DFT results

HSE06 hybrid DFT run on ordered Cd0.5Zn0.5O (space group Cm), initial space group Cm, form 1 finished: calculated energy gap = 1.55 eV